DFT results

NbSi2 (P6222), W diffusion by exchange with a vacancy, on Nb's site, paired with a vacancy of Nb by RPBE on r2SCAN geometries (remark: not checked against measurements) → solute-vacancy binding energy (positive if they attract) 0.20 eV
TiSi (Pnma), Ca migration by the vacancy mechanism, on Si's site, paired with a vacancy of Si, axes b < c < a by RPBE on r2SCAN geometries (remark: not checked against measurements; the host rearranges differently round the pair and the lone vacancy; in the lowest pair an atom of Ti has filled the Si vacancy and left its own site empty) → solute-vacancy binding energy (positive if they attract) 1.68 eV